Computed values

Q: What does r²SCAN give for Y3Ni3Ir (R-3)?
A: The volume is 18.6 Å³ per atom.

Task: estimate the r2SCAN+rVV10 result for ordered Ti3Sn2W1.5Mo0.5O16 (P1).
Answer: volume 11.3 Å³ per atom

Q: What does r2SCAN+rVV10 give for the (001) surface of BiSeS (Cmc21)?
A: The surface energy is 0.27 J/m².

Q: What does SCAN give for Hg2Pt2O7 (Fd-3m) (remark: the magnetic order is undecided)?
A: The largest atomic moment is 0.13 μB, the magnetisation is 0.04 T, the size of the spin polarisation at Fermi level is 6 % and the lead of parallel spins over the best other order is 1 meV per magnetic atom.

Q: What does r²SCAN give for Li5Zn2N3 (R3m)?
A: The energy of the cheapest swap of two unlike atoms is 0.35 eV.

Q: What does r2SCAN+U give for Ca2Mn2O5 (Pbam)?
A: The net moment is 0.00 μB per atom.

Task: estimate the r2SCAN+rVV10 result for the (101) face of Ba4As2Te (Pnma) (remark: may be polar).
Answer: surface energy 0.64 J/m²

Q: What does r²SCAN give for TiO (R-3)?
A: The density is 4.99 g/cm³, the cohesive energy is 6.48 eV/atom and the states at Fermi level is 0.463 per eV per atom.
As measured, TiO (cubic, Fm-3m) has a cohesive energy of 6.4335 eV per atom (0 K). As measured, TiO (phase not stated) has a density of 5 g/cm³.